Calculated properties

DFT (r2SCAN) run on GaAlP2 (space group Cm, No. 8) (remark: without LO-TO splitting) finished: top zone-centre optical mode = 440 1/cm